Simulation summary

With DFT (r2SCAN), we obtain for zirconium manganese nitride (Zr₄MnN₂) (space group Cmcm) an average Bader charge of Zr of 1.39 e, an average Bader charge of Mn of -1.71 e and an average Bader charge of N of -1.93 e.

With DFT (r2SCAN), we obtain for intermetallic CaPd₂Sn₃ (space group C2/m) an average Bader charge of Ca of 1.44 e, an average Bader charge of Pd of -0.89 e and an average Bader charge of Sn of 0.11 e.

Calculations on Ca2MgPt2 (space group Immm) with DFT (r2SCAN) yield an average Bader charge of Ca of 1.36 e, an average Bader charge of Mg of 1.38 e and an average Bader charge of Pt of -2.05 e.

With r²SCAN+rVV10, we obtain for scandium hafnium telluride (Sc₂HfTe₄) (space group C2/m) an average Bader charge of Sc of 1.58 e, an average Bader charge of Hf of 1.49 e and an average Bader charge of Te of -1.16 e.